hexagonal RbKS2 in P-62m by derived from G0W0 from HSE06 -> G₀W₀ quasiparticle gap opening relative to HSE06 1.66 eV
cubic Cu3MoO6 in Pa-3 by r2SCAN -> calculated direct band gap 1.10 eV
monoclinic CaGa5Si3 in C2/m by r2SCAN -> E_form -0.1 eV per atom
tetragonal CuScO in P4/nmm by r2SCAN -> crystallographic density D_x 4.84 g cm⁻³, energy relative to the most stable decomposition products 224 meV per atom, cohesive energy E_c 5.61 eV per atom, density of states at the Fermi level 0.12 per eV per atom
Ag10W3O14 in P2 by HSE06 -> E_form -0.9 eV per atom
orthorhombic Fe6GaB2 in Immm by r2SCAN -> calculated energy band gap 0.0 eV
AgS in Cmce by r2SCAN+rVV10 -> magnetic moment per atom 0.0 μ_B/atom
Ga2HfO3 in C2/m by r2SCAN -> cell volume per atom 18 Å3/atom